Computed values

compound; symmetry; case; functional; remark; result
bond-breaking step MoO₂Br₂* → MoOBr₂* + oxygen adatom on molybdenum (110) with a preadsorbed NH density of 10.7 nm⁻²; -; 1.12 nm² surface supercell; rev-vdW-DF2; "the barrier may be far too high, as the path may not begin at the reactant's lowest pose; the layer rearranges into a higher form than its reference, and a lower one may exist"; "breaking Mo-O bond distance at the TS 2.87 Å; magnitude of the imaginary frequency at the transition state in the rigid-slab approximation 79 cm⁻¹; net Bader charge on the adsorbate in the activated complex -2.09 e; change in forward activation energy on including zero-point energy -0.02 eV"
amorphous gallium-zinc oxide (5:1 Ga:Zn); -; H on metal at an O vacancy holding one H (charge +1); DFT-r2SCAN; "such values missed their lab check, which had only other elements; a learned potential made the glass; some sites include a lasting rearrangement of the glass"; "magnitude of the ²H NQCC C_Q, 24-site average 0.081 MHz; lowest absolute value of C_Q(²H) across 24 sites 0.060 MHz; max abs(C_Q) for ²H over 24 sites 0.106 MHz; standard deviation (1σ) of the magnitude of the ²H quadrupolar coupling constant C_Q over 24 sites 0.012 MHz; size of the quadrupole coupling C_Q of ²H, mean over the 7 sites where it's bonded to 1 Ga 0.078 MHz; size of the quadrupole coupling C_Q of ²H, mean over the 14 sites where it's bonded to 2 Ga 0.082 MHz"
HfZrO₄; Pc; N–W defect pair (N_O–W_Hf), polar ortho. phase, Hf and Zr (001) planes stacked alternately, O site of coordination number 3, net charge +3, C1 defect symmetry; DFT-r2SCAN; the structure may be metastable in r2SCAN; "N–O bond length at the defect 1.464 Å; total magnetic moment (spin contribution) 0 Bohr magnetons"
rutile GeO₂, clean (110) surface; -; ordered monolayer of the carboxylic acid C5H10O2 (R-COOH → RCOO* + H*, R = butyl, H* on a surface anion), grafting density 2.8 molecules/nm², 1 per simulation cell; r²SCAN+rVV10 on rev-vdW-DF2 geometries; "not checked against measurements; sensitive to the slab's thickness"; per-molecule reaction energy ΔE_r (from the uncoated surface and gaseous reactant, ΔE_r < 0 favorable) -2.76 eV
heavily S-doped 4H-SiC (P6_3mc) with 2.78% substitution on the Si sublattice (1.3×10²¹ cm⁻³); -; periodic array of neutral dopants, hexagonal site beside 4 C, at the undoped r2SCAN lattice, site symmetry m, no SOC; TASK on r²SCAN geometries; "not checked against measurements; another form is close in energy, and other methods may prefer it"; "calculated center of gravity of the in-gap impurity band relative to the valence-band maximum 1.24 eV; calculated in-gap impurity band minimum (energy above the VBM) 0.96 eV; calculated maximum energy of the in-gap impurity band (IB), referenced to E_v 1.42 eV; occupancy of the in-gap impurity band 100 %; dopant (S) contribution to the in-gap defect band 25 %; weight of the in-gap impurity band on the neighbors of S 39 %"
TaAl3; I4/mmm; D022 structure, in shear on (001) along [110], other stresses relaxed; DFT-r2SCAN; "not checked against measurements; in r2SCAN an instability sets in before the peak"; critical engineering shear strain at the stress peak 24.5 %
the aqueous cleavage of the Al-P bond of Al(OH)2(H2O)-PH2 (a cluster model of AlP) by HBr; -; 3 further explicit waters, etchant at 1 mol/L, its parts already together, a path on which the metal first binds the new group; ωB97M-V/SMD//B3LYP-D4; "this method missed its lab check; includes the metal's uptake of water; the metal may hold too few waters"; electronic energy ΔE of the product complex referenced to the free reactants -130.6 kJ/mol
Bi₃SbTe₆; R3̄m; Li interstitial (Liᵢ), atomically ordered alloy; DFT-HSE06; -; nearest-neighbor Li-Te distance (charge state +1) 2.90 Å
wurtzite AlN(0001) capacitor with Ru(0001) electrodes under short-circuit boundary conditions; -; 16 cation planes thick, hcp Ru strained to fit the film, abrupt single-domain model, at the interface that the polarization points away from; r²SCAN+rVV10; not checked against measurements; "areal density of N(film)–Ru(electrode) contacts 12.0 per nm²; min. contact length (film N to electrode Ru) 2.17 Å; average N(film)–Ru(electrode) bond length 2.21 Å; areal density of Al(film)–Ru(electrode) contacts 16.0 per nm²; min. contact length (film Al to electrode Ru) 2.81 Å; average Al(film)–Ru(electrode) bond length 2.90 Å"
wurtzite GaN; P63mc; P on N's site next to interstitial N, charge 0, spin 1/2, about Cs symmetry, nucleus: Ga with 4 N at 1.90 to 1.94 Å and 1 P at 2.67 Å, 2.67 Å from the atom with the most spin, mean of 2 alike; DFT-HSE06; the isotropic part lacks core polarization; "⁶⁹Ga isotropic hyperfine coupling 41.4 MHz; dipolar hyperfine coupling T(⁶⁹Ga) (A∥ = A_iso + 2T) 7.56 MHz"
*CH₂NH₂ → *CH₂NH + *H on the Al/Ru-terminated RuAl(110) facet; -; -; rev-vdW-DF2; not checked against measurements; ΔE_rxn (species adsorbed separately) -0.46 eV
4H-SiC; P6₃mc; Ge–Si defect pair (Ge_Si–Si_C), at the h site of Si and the k site of C, spin moment 1 μB in charge state +1 and 0 μB in charge state 0; DFT-r2SCAN; "the same atoms are lower as another defect; such energies were too low in their lab check"; "vertical optical emission energy, conduction band to defect, charge +1 before capture 2.28 eV; vertical photoionisation energy for hole release from charge state +1 0.33 eV"
amorphous indium-gallium oxide (2:1 In:Ga); -; "Ga atom (with a share of the trapped electrons; neighbours O at 1.88, 1.92 and 1.96 Å; nearest metal In at 2.77 Å; 1.6 Å from the defect) at an O vacancy (charge 0; the missing O was bonded to 2 In and 1 Ga; nearest metals Ga at 1.6 Å, In at 2.0 Å, In at 2.6 Å, In at 3.1 Å and In at 3.4 Å)"; HSE06 on r²SCAN geometries; "such values missed their lab check; a learned potential made the glass"; "quadrupole interaction constant C_Q of the ⁷¹Ga nucleus -16.6 MHz; η (EFG) 0.66"
siloxane-terminated α-quartz SiO₂(0001) surface; -; "Hf atom (in C9H24HfN3; bonded to 3 N, and to O of the surface) of the adsorbed product of the step Hf(NEtMe)4 → Hf(NEtMe)3* + NEtMe*, adsorbed at a surface density of 0.70 × 10¹⁴ per cm²"; r²SCAN on r²SCAN+rVV10 geometries; the product may have lower forms; "ground-state q_Bader(Hf) 2.38 e; Bader atomic charge q(Hf) in the core-hole final state, hole charge counted 2.42 e; Bader electrons gained by the adsorbate upon core-hole creation (overestimates the charge transfer) 0.21"
heavily tin-doped BP (F-43m, 1.3×10²¹ dopant atoms/cm³ on 3.12% of the boron sites); -; non-SOC calculation, ordered array of neutral impurities, host at its undoped r2SCAN lattice constants; DFT-r2SCAN; not checked against measurements; Fermi level referenced to the CBM in the charged, jellium-compensated undoped cell with as many conduction electrons 0.305 eV
hydroxyl-terminated bixbyite In₂O₃(111) with 3.4 bridging OH groups per square nanometer; -; "C atom (in C5HF6O2; bonded to H and 2 C) of reacted hexafluoroacetylacetone (enol) (split into C5HF6O2 (on In) and H (on O)), adsorbed at a surface density of 0.56 × 10¹⁴ per cm²"; r²SCAN on r²SCAN+rVV10 geometries; other products may be lower; "ground-state q_Bader(C) 0.11 e; Bader atomic charge q(C) in the core-hole final state, hole charge counted -1.25 e; Bader electrons gained by the adsorbate upon core-hole creation (overestimates the charge transfer) 0.22"
product complex of the gas-phase ligand exchange Ir(hfac)(CO)2 + BH3 → IrH(CO)2 + BH2OC(CF3)(CHC(CF3)(O)); -; "singlet; hfac: hexafluoroacetylacetonate"; ωB97M-V//ωB97X-D3(BJ); not checked against measurements; H(298 K) − ΣH(free reactants, 298 K) -96.0 kJ/mol
Mg_Al–O_N complex at the 180° domain wall lying in the (101̄0) plane of wurtzite AlN; -; IDB* (zigzag) domain wall, defect charge 0, positions (0.333, 0.667, 0) and (-0.333, 0.333, 0) in units of the non-polar parent lattice vectors, 185 Å² of wall per defect; LDA on r²SCAN+rVV10 geometries; not checked against measurements; "trapping energy of the defect at the domain wall, positive if attractive 0.221 eV; magnitude of the defect energy difference between the two domains 0.000 eV"
Al(CH₃)Cl* → AlCl* + CH₃* on Rh(100); -; -; r²SCAN+rVV10//rev-vdW-DF2; "the same calculation in rev-vdW-DF2 missed its lab check; the saddle is mainly another motion than the bond's breaking"; energy barrier for the surface reaction from the adsorbed initial state 0.18 eV
diffusion of the interstitial F along the Σ11 (113)[1-10] symmetric tilt grain boundary in fluorite CoSi2; -; -; RPBE; "not checked against measurements; some host atoms leave their sites in the lowest form; not relaxed in its magnetic state"; point-defect segregation energy from bulk CoSi₂ (negative if exothermic) -1.55 eV
adsorbate-free Cu (111) facet; -; "C atom (bonded to 3 H and N; one of 6 alike) of intact adsorbed ZrCp(NMe2)3, adsorbed at a surface density of 0.67 × 10¹⁴ per cm²"; PBEsol ΔSCF on r²SCAN+rVV10 geometries; not checked against measurements; C 1s BE shift (adsorbate-free surface WF added, ref. C bonded to 3 H and N in ZrCp(NMe2)3 gas) -0.46 eV
MoP; P6̄m2; freestanding 0.84 nm (101̄0) film, thickness: 6 atomic layers, non-equivalent faces, top termination: P, top-side adsorbate: O (ordered, 9.7 atoms/nm²), T = 300 K, J ∥ [0001]; PBEsol on rescaled r²SCAN geometries; not checked against measurements; "width-normalized ballistic conductance 4.32 G₀/nm; ballistic conductance per unit cross-sectional area 0.401 ×10¹⁵ S/m²; (G_bal/A)/(G_bal/A)_bulk 0.528; σ/σ_bulk in the constant relaxation time approximation with τ = τ_bulk 0.247; ballistic conductance relative to the clean film along the same crystal direction 0.498"
wurtzite ZnO(101̄0) bearing 11.9 F per nm² after fluorination; -; "surface O atom (bonded to 3 Zn, and to Zr of the adsorbate; 1.7 Å below the adsorbate-free surface's top heavy atom) beside reacted ZrCl4 (split into Cl3F2Zr (with F2 from the slab, on O and Zn) and Cl (on Zn)), adsorbed at a surface density of 0.75 × 10¹⁴ per cm²"; HSE06 ΔSCF on r²SCAN+rVV10 geometries; "its lab check passed, but had no case like this; the surface is metastable, as it has a lower form; other products may be lower"; "O 1s BE (vs. E_vac of the adsorbate-free surface, one-point calibration to experiment) 537.60 eV; O 1s core-level shift with respect to the substrate line 0.35 eV"
Al₃Zr; I4/mmm; freestanding [110]-oriented nanowire, 0.96 nm in diameter,, Strukturbericht D0₂₃, 24 atoms per translational repeat, stoichiometry Al₁₈Zr₆; PBEsol on rescaled r²SCAN geometries; functionals differ widely on its moments; largest atomic moment, m_max 0.00 Bohr magnetons